Formula  Symmetry  Theory  Remark  Calculated smallest direct band-gap energy E_g,dir [eV]
CmFePO  P4/nmm  DFT-HSE06  -  1.00
Cs3NdTm2Se6  C2/m  r2SCAN+rVV10  4f levels left out  2.50